Computed values

formula & space group & case & method & remark & result \\
\hline
In2S2Se & R-3m & two-dimensional structure, 1 layer & MACE-MPA-0+D3(BJ) (machine-learned potential) & - & cleavage energy Ecl 0.41 J m-2 \\
As4CaY2Zr & P2/m & point defect Ba(Ca), 1 in 4 & MACE-MPA-0 (machine-learned potential) & - & substitution energy 1.33 eV \\
ClI7Rb4 & Amm2 & - & DFT (PBEsol) & - & mean atomic volume 46.7 Å³ per atom \\
Ta5Te2 & I4/mmm & two-dimensional structure, 2 layers & HSE12s & - & theoretical band-gap energy 0.00 eV \\
Au2Sn2Zn3 & P63/mmc & point defect Ga(Au) (11-fold site), 1 in 12 & DFT (PBEsol) & - & average DOS within approximately ±0.4 eV of the Fermi level 0.327 states/eV per atom \\
AlZn & P4/nmm & (100) surface plane, 9.8 Å film & DFT (PBEsol) & doubtful & average DOS within approximately ±0.2 eV of the Fermi level 0.300 states/eV per atom \\
Sc8Te & P-62m & (10-10) surface plane, 21.7 Å film & r2SCAN meta-GGA & - & ⟨dNN⟩ 3.038 Å; slab thickness between the outermost nuclei 20.04 Å; shortest interatomic distance 2.903 Å \\
In3Pt2 & P-3m1 & point defect Ag(Pt), 8.33% Ag & r2SCAN meta-GGA & - & lattice parameter a 4.577 Å; length of lattice vector c 5.586 Å; average distance from the dopant site to its 11 nearest neighbors 2.942 Å; relative variation of the volume per atom 0.776 % \\
AsHgSbSn3 & P21/m & (010) surface plane, 6.1 Å film & MACE-MPA-0 (machine-learned potential) & - & surface energy 0.28 J m-2 \\
Co8Cu2Ni & C2/m & - & PET-OMat-S (machine-learned potential) & - & Debye temperature derived from elastic moduli 453.6 K \\
Pb7S2Se2Te3 & C2/m & point defect V(Pb)⁰ (site 4 of 4), 42-atom cell & N12 & - & theoretical maximum gap around the Fermi energy 0.911 eV; theoretical energy of the lowest unoccupied state relative to the highest occupied state 0.000 eV \\
Cl4LiTl & C2/m & - & r2SCAN+D3(BJ) & doubtful & hole conductivity effective mass (directional harmonic mean) 2.905 m₀ \\
BaCF & C2/m & (010) surface plane, 8.7 Å film & DFT (PBEsol) & doubtful: the cell isn't fully relaxed & surface energy 0.52 J m-2 \\
V9Mo2 & C2/m & (110) surface, 7.9 Å film & r2SCAN meta-GGA & - & average DOS within approximately ±0.2 eV of the Fermi level 1.224 states/eV per atom \\
Hf2AlC MAX phase & P63/mmc & (10-10) surface, 5.6 Å film & HSE06 hybrid DFT & - & theoretical band-gap energy 0.00 eV \\
AlAs4In5N2 & P3m1 & point defect Sn(As) (site 1 of 4), 1 in 12 & MS0 & - & average DOS within approximately ±0.4 eV of the Fermi level 0.128 states/eV per atom \\